DFT results

[rVV10] Cr2Se2ClI (Pmm2): net spin moment = 1.00 μ_B/atom
[TPSS] KMnCl3 (P4/mbm) (remark: not the ground state): net spin moment = 1.00 μ_B/atom
[GGA-PBEsol] tetragonal TiTaMn(100) slab (I4mm, no. 107), slab thickness = 10.6 Å: net spin moment = 0.31 μ_B/atom
[BEEF-vdW] triclinic CrGe2F6 (P-1, no. 2), two-dimensional crystal, 1-layer-thick film: net spin moment = 0.44 μ_B/atom
[PBEsol+SOC] tetragonal TbCuSb2 (P4/nmm, no. 129): net spin moment = 1.44 μ_B/atom
[N12] tetragonal FeCo4Ga5 (P4/mmm, no. 123): net spin moment = 0.00 μ_B/atom
[EV93] tetragonal UBi2 (P4/nmm, no. 129) (remark: not the ground state): net spin moment = 0.74 μ_B/atom
[GGA-PBEsol] trigonal CoAl5(10-10) slab (P-3m1, no. 164), slab thickness = 9.7 Å: net spin moment = 0.06 μ_B/atom
[GGA-PBEsol] tetragonal Cs2IrCl4I2 (I4/mmm, no. 139): net spin moment = 0.04 μ_B/atom
[r²SCAN] MoIrAl, (001) film, about 11 Å thick ({10-10} on the underlying hexagonal axes), with Ru for the outermost Al: net spin moment = 0.28 μ_B/atom
[r²SCAN] cubic NpTe(110) slab (Fm-3m, no. 225), slab thickness = 12.9 Å (remark: doubtful): net spin moment = 2.25 μ_B/atom
[r²SCAN] hexagonal CrPt3(0001) slab (P6_3/mmc, no. 194), slab thickness = 6.7 Å: net spin moment = 0.88 μ_B/atom
[r2SCAN+rVV10] orthorhombic Ag2NiGaF8(010) slab (Cmmm, no. 65), slab thickness = 11.1 Å: net spin moment = 0.08 μ_B/atom
[GGA-PBEsol] tetragonal Zr4CrZn3(110) slab (P4/mmm, no. 123), slab thickness = 11.6 Å: net spin moment = 0.11 μ_B/atom
[optPBE-vdW] cubic TmHg (Pm-3m, no. 221): net spin moment = 0.63 μ_B/atom
[GGA-PBEsol] Mg2TiAu3 (P4/mmm), (110) surface, 6.7 Å film (remark: doubtful): net spin moment = 0.04 μ_B/atom
[GGA-PBEsol] Ru4Ir4Co, film with its surfaces parallel to the (100) planes, around 8 Å in thickness, indices relative to the ordered structure's axes: net spin moment = 0.14 μ_B/atom
[LDA] orthorhombic RuFeSi (Cmcm, no. 63): net spin moment = 0.55 μ_B/atom
[r²SCAN] tetragonal LuFe4Ge2(100) slab (P4_2/mnm, no. 136), slab thickness = 7.0 Å: net spin moment = 1.22 μ_B/atom
[HISS] trigonal Sc3Ir2Co(10-10) slab (P-3m1, no. 164), slab thickness = 3.9 Å: net spin moment = 0.27 μ_B/atom
[r²SCAN] Rb2NaMnF6, film with its surfaces parallel to the (100) planes, ~12 Å thick, outermost F replaced by H: net spin moment = 0.40 μ_B/atom
[GGA-PBEsol] Cr2FeAl (F-43m), (110) surface, 8.0 Å film (remark: doubtful): net spin moment = 0.44 μ_B/atom
[GGA-PBEsol] orthorhombic Mn2AlGa5 (C222, no. 21): net spin moment = 0.47 μ_B/atom
[r²SCAN] tetragonal CrSnO4(100) slab (I-4m2, no. 119), slab thickness = 3.8 Å: net spin moment = 0.33 μ_B/atom